* Lu2NbO5(OH) in Pc: the Bethe-Salpeter equation (on r²SCAN's bands) binding energy of the lowest singlet exciton by the Bethe-Salpeter equation 1.155 eV, separation of the lowest singlet from the first that isn't dark 207 meV, height of the lowest singlet exciton above the lowest triplet 151.7 meV
* BaHgO<sub>2</sub> in C2/m, #12: the Bethe-Salpeter equation (on r²SCAN's bands) binding energy of the lowest singlet exciton by the Bethe-Salpeter equation 1.114 eV, height of the first bright exciton above the lowest singlet 591 meV, total oscillator strength of the first bright exciton 0.30 per nm³, best-polarised oscillator strength of the first bright exciton 0.9 per nm³, height of the lowest singlet exciton above the lowest triplet 371.6 meV
* mimetite (As<sub>3</sub>ClO<sub>12</sub>Pb<sub>5</sub>), gap: HSE06: the Bethe-Salpeter equation (on r²SCAN's bands) binding energy of the lowest singlet exciton by the Bethe-Salpeter equation 0.385 eV, height of the first bright exciton above the lowest singlet 129 meV, separation of the lowest singlet from the first that isn't dark 0.000 meV, total oscillator strength of the first bright exciton 1.47 per nm³, best-polarised oscillator strength of the first bright exciton 2.2 per nm³, height of the lowest singlet exciton above the lowest triplet 114.9 meV
* Cl<sub>6</sub>K<sub>2</sub>Ni in Fm-3m, #225, gap: HSE06: the Bethe-Salpeter equation (on r²SCAN's bands) binding energy of the lowest singlet exciton by the Bethe-Salpeter equation 0.597 eV, height of the lowest singlet exciton above the lowest triplet 294.4 meV
* HfMg<sub>2</sub>O<sub>6</sub>Ti in R3, #146: the Bethe-Salpeter equation (on r²SCAN's bands) binding energy of the lowest singlet exciton by the Bethe-Salpeter equation 1.394 eV, height of the first bright exciton above the lowest singlet 63 meV, total oscillator strength of the first bright exciton 0.28 per nm³, best-polarised oscillator strength of the first bright exciton 0.4 per nm³, height of the lowest singlet exciton above the lowest triplet 247.5 meV
* K2LiInF6 in Fm-3m, gap: HSE06: the Bethe-Salpeter equation (on r²SCAN's bands) binding energy of the lowest singlet exciton by the Bethe-Salpeter equation 2.149 eV, height of the first bright exciton above the lowest singlet 427 meV, total oscillator strength of the first bright exciton 6.04 per nm³, best-polarised oscillator strength of the first bright exciton 6.0 per nm³, height of the lowest singlet exciton above the lowest triplet 488.6 meV
* CsTl3F4 in Cm: the Bethe-Salpeter equation (on r²SCAN's bands) binding energy of the lowest singlet exciton by the Bethe-Salpeter equation 0.595 eV, height of the first bright exciton above the lowest singlet 0.000 meV, total oscillator strength of the first bright exciton 1.71 per nm³, best-polarised oscillator strength of the first bright exciton 5.1 per nm³, height of the lowest singlet exciton above the lowest triplet 486.2 meV
* Ba<sub>2</sub>ClP in R-3m, #166: the Bethe-Salpeter equation (on r²SCAN's bands) binding energy of the lowest singlet exciton by the Bethe-Salpeter equation 0.288 eV, height of the first bright exciton above the lowest singlet 11 meV, separation of the lowest singlet from the first that isn't dark 11 meV, total oscillator strength of the first bright exciton 0.64 per nm³, best-polarised oscillator strength of the first bright exciton 1.0 per nm³, height of the lowest singlet exciton above the lowest triplet 57.1 meV
* BKO<sub>4</sub>Si in P6<sub>3</sub>, #173: the Bethe-Salpeter equation (on r²SCAN's bands) binding energy of the lowest singlet exciton by the Bethe-Salpeter equation 0.964 eV, separation of the lowest singlet from the first that isn't dark 0.000 meV, height of the lowest singlet exciton above the lowest triplet 108.2 meV
* wolframite-type GaO<sub>4</sub>Ta: the Bethe-Salpeter equation (on r²SCAN's bands) binding energy of the lowest singlet exciton by the Bethe-Salpeter equation 0.684 eV, height of the first bright exciton above the lowest singlet 150 meV, separation of the lowest singlet from the first that isn't dark 131 meV, total oscillator strength of the first bright exciton 0.15 per nm³, best-polarised oscillator strength of the first bright exciton 0.4 per nm³, height of the lowest singlet exciton above the lowest triplet 138.6 meV
* Cs<sub>2</sub>I<sub>4</sub>Pd in P4/mmm, #123, gap: HSE06: the Bethe-Salpeter equation (on r²SCAN's bands) binding energy of the lowest singlet exciton by the Bethe-Salpeter equation 1.438 eV, height of the first bright exciton above the lowest singlet 902 meV, total oscillator strength of the first bright exciton 0.25 per nm³, best-polarised oscillator strength of the first bright exciton 0.4 per nm³, height of the lowest singlet exciton above the lowest triplet 465.6 meV
* B<sub>2</sub>BaO<sub>4</sub> in Aea2, #41, gap: HSE06: the Bethe-Salpeter equation (on r²SCAN's bands) binding energy of the lowest singlet exciton by the Bethe-Salpeter equation 0.941 eV
* BCsF<sub>4</sub> in F-43m, #216: the Bethe-Salpeter equation (on r²SCAN's bands) binding energy of the lowest singlet exciton by the Bethe-Salpeter equation 1.975 eV, height of the first bright exciton above the lowest singlet 789 meV, total oscillator strength of the first bright exciton 6.88 per nm³, best-polarised oscillator strength of the first bright exciton 6.9 per nm³, height of the lowest singlet exciton above the lowest triplet 137.6 meV
* BrCl<sub>3</sub>Cs<sub>2</sub>Zn in Pnma, #62: the Bethe-Salpeter equation (on r²SCAN's bands) binding energy of the lowest singlet exciton by the Bethe-Salpeter equation 1.067 eV, height of the first bright exciton above the lowest singlet 0.000 meV, separation of the lowest singlet from the first that isn't dark 0.000 meV, total oscillator strength of the first bright exciton 1.00 per nm³, best-polarised oscillator strength of the first bright exciton 3.0 per nm³, height of the lowest singlet exciton above the lowest triplet 387.5 meV
* Li<sub>2</sub>O<sub>4</sub>SrTi in I-42m, #121: the Bethe-Salpeter equation (on r²SCAN's bands) binding energy of the lowest singlet exciton by the Bethe-Salpeter equation 1.839 eV, height of the first bright exciton above the lowest singlet 168 meV, total oscillator strength of the first bright exciton 0.56 per nm³, best-polarised oscillator strength of the first bright exciton 1.7 per nm³, height of the lowest singlet exciton above the lowest triplet 267.0 meV
* Be<sub>3</sub>Cl<sub>2</sub>O<sub>8</sub>S<sub>2</sub> in I-4, #82: the Bethe-Salpeter equation (on r²SCAN's bands) binding energy of the lowest singlet exciton by the Bethe-Salpeter equation 1.106 eV, height of the first bright exciton above the lowest singlet 12 meV, separation of the lowest singlet from the first that isn't dark 12 meV, total oscillator strength of the first bright exciton 0.15 per nm³, best-polarised oscillator strength of the first bright exciton 0.2 per nm³, height of the lowest singlet exciton above the lowest triplet 405.9 meV
* Bi<sub>2</sub>Br<sub>9</sub>Cs<sub>3</sub> in P-3m1, #164, gap: HSE06: the Bethe-Salpeter equation (on r²SCAN's bands) binding energy of the lowest singlet exciton by the Bethe-Salpeter equation 0.337 eV, height of the first bright exciton above the lowest singlet 0.000 meV, total oscillator strength of the first bright exciton 0.39 per nm³, best-polarised oscillator strength of the first bright exciton 1.2 per nm³, height of the lowest singlet exciton above the lowest triplet 437.1 meV
* AuCl<sub>3</sub>Li<sub>2</sub> in P2/c, #13: the Bethe-Salpeter equation (on r²SCAN's bands) binding energy of the lowest singlet exciton by the Bethe-Salpeter equation 0.622 eV, height of the first bright exciton above the lowest singlet 376 meV, separation of the lowest singlet from the first that isn't dark 130 meV, height of the lowest singlet exciton above the lowest triplet 837.3 meV
* CaP<sub>2</sub>PbSe<sub>6</sub> in P2<sub>1</sub>, #4, gap: HSE06: the Bethe-Salpeter equation (on r²SCAN's bands) binding energy of the lowest singlet exciton by the Bethe-Salpeter equation 0.217 eV
* LiCaN in Pnma: the Bethe-Salpeter equation (on r²SCAN's bands) binding energy of the lowest singlet exciton by the Bethe-Salpeter equation 0.167 eV, separation of the lowest singlet from the first that isn't dark 167 meV, height of the lowest singlet exciton above the lowest triplet 9.2 meV
* B<sub>3</sub>Ca<sub>2</sub>H<sub>13</sub> in P1, #1, gap: HSE06: the Bethe-Salpeter equation (on r²SCAN's bands) binding energy of the lowest singlet exciton by the Bethe-Salpeter equation 1.882 eV, height of the first bright exciton above the lowest singlet 0.000 meV, separation of the lowest singlet from the first that isn't dark 0.000 meV, total oscillator strength of the first bright exciton 0.54 per nm³, best-polarised oscillator strength of the first bright exciton 1.6 per nm³, height of the lowest singlet exciton above the lowest triplet 523.9 meV
* Tl3InCl6 in P21/c, gap: HSE06: the Bethe-Salpeter equation (on r²SCAN's bands) binding energy of the lowest singlet exciton by the Bethe-Salpeter equation 0.564 eV, height of the lowest singlet exciton above the lowest triplet 155.4 meV
* LiAl(SO4)2 in P-4: the Bethe-Salpeter equation (on r²SCAN's bands) binding energy of the lowest singlet exciton by the Bethe-Salpeter equation 1.931 eV, height of the first bright exciton above the lowest singlet 1513 meV, height of the lowest singlet exciton above the lowest triplet 361.6 meV
* lithium calcium tantalum sulfide LiCaTaS4 in I-4: the Bethe-Salpeter equation (on r²SCAN's bands) binding energy of the lowest singlet exciton by the Bethe-Salpeter equation 0.383 eV, height of the lowest singlet exciton above the lowest triplet 34.9 meV
* Ca<sub>3</sub>In<sub>2</sub>O<sub>12</sub>Si<sub>3</sub> in Ia-3d, #230: the Bethe-Salpeter equation (on r²SCAN's bands) binding energy of the lowest singlet exciton by the Bethe-Salpeter equation 0.525 eV
* B<sub>2</sub>GeMgO<sub>6</sub> in P-31c, #163, gap: HSE06: the Bethe-Salpeter equation (on r²SCAN's bands) binding energy of the lowest singlet exciton by the Bethe-Salpeter equation 0.595 eV, height of the first bright exciton above the lowest singlet 0.000 meV, total oscillator strength of the first bright exciton 0.81 per nm³, best-polarised oscillator strength of the first bright exciton 1.2 per nm³, height of the lowest singlet exciton above the lowest triplet 207.6 meV
* AlKO<sub>8</sub>S<sub>2</sub> in P-3, #147: the Bethe-Salpeter equation (on r²SCAN's bands) binding energy of the lowest singlet exciton by the Bethe-Salpeter equation 1.367 eV, height of the lowest singlet exciton above the lowest triplet 373.5 meV
* B<sub>2</sub>F<sub>7</sub>Tl in R-3m, #166: the Bethe-Salpeter equation (on r²SCAN's bands) binding energy of the lowest singlet exciton by the Bethe-Salpeter equation 2.491 eV, height of the first bright exciton above the lowest singlet 0.000 meV, separation of the lowest singlet from the first that isn't dark 0.000 meV, total oscillator strength of the first bright exciton 5.23 per nm³, best-polarised oscillator strength of the first bright exciton 15.7 per nm³, height of the lowest singlet exciton above the lowest triplet 2111.1 meV
* Zn<sub>2</sub>(OH)<sub>4</sub>·3H<sub>2</sub>O in C2, #5: the Bethe-Salpeter equation (on r²SCAN's bands) binding energy of the lowest singlet exciton by the Bethe-Salpeter equation 0.886 eV, height of the first bright exciton above the lowest singlet 761 meV, height of the lowest singlet exciton above the lowest triplet 120.2 meV
* RbNaZrF6 in F-43m: the Bethe-Salpeter equation (on r²SCAN's bands) binding energy of the lowest singlet exciton by the Bethe-Salpeter equation 3.957 eV, height of the first bright exciton above the lowest singlet 487 meV, separation of the lowest singlet from the first that isn't dark 203 meV, total oscillator strength of the first bright exciton 0.34 per nm³, best-polarised oscillator strength of the first bright exciton 0.3 per nm³, height of the lowest singlet exciton above the lowest triplet 321.5 meV
* BaReO3N in P41: the Bethe-Salpeter equation (on r²SCAN's bands) binding energy of the lowest singlet exciton by the Bethe-Salpeter equation 2.085 eV, height of the first bright exciton above the lowest singlet 246 meV, separation of the lowest singlet from the first that isn't dark 12 meV, total oscillator strength of the first bright exciton 0.13 per nm³, best-polarised oscillator strength of the first bright exciton 0.4 per nm³, height of the lowest singlet exciton above the lowest triplet 304.3 meV
* Be4Si2O7(OH)2 in Cmc21: the Bethe-Salpeter equation (on r²SCAN's bands) binding energy of the lowest singlet exciton by the Bethe-Salpeter equation 0.990 eV, height of the first bright exciton above the lowest singlet 0.000 meV, separation of the lowest singlet from the first that isn't dark 0.000 meV, height of the lowest singlet exciton above the lowest triplet 292.8 meV